crystal & system & method & remark & result \\
\hline
surface reaction BCl₂_ads → BCl_ads + Cl_ads on single-crystal Rh(111) & - & optB88-vdW//rev-vdW-DF2 & the same calculation in rev-vdW-DF2 missed its lab check & E_a from the adsorbed reactant 0.18 eV \\
reaction Ir(MeCp)(cod)* → Ir(MeCp)* + cod* on Ir(211) & cod: 1,5-cyclooctadiene & rev-vdW-DF2 & this method missed its lab check; DFT didn't follow the whole path; an earlier saddle may be higher & E_a from the adsorbed reactant 0.78 eV; saddle-point energy with respect to the gaseous reactant -3.58 eV \\